Computed values

rev-vdW-DF2 gives the reaction Rh(MeCp)(chd)* → Rh(chd)* + (MeCp)* on Rh(211) precovered with 7.3 CO per nm² (1.78 nm² cell, chd: 1,3-cyclohexadiene) (remark: this method missed its lab check on clean surfaces' barriers) an E_a from the adsorbed reactant of 0.69 eV and an energy of the activated complex relative to the reactant in the gas phase of -1.70 eV.

r²SCAN+rVV10//rev-vdW-DF2 gives the dissociation of adsorbed CH3OH into adsorbed CH3O and H on N(CH3)2-precovered Mo(321) (3.6 N(CH3)2 per nm²) (1.11 nm² cell) (remark: the same calculation in rev-vdW-DF2 missed its lab check on clean surfaces' barriers) an E_a from the adsorbed reactant of 0.19 eV, a reverse E_a relative to isolated adsorbed products of 2.25 eV and a transition-state destabilisation relative to the clean surface, both energies referenced to the gas (positive = less stable) of 0.52 eV.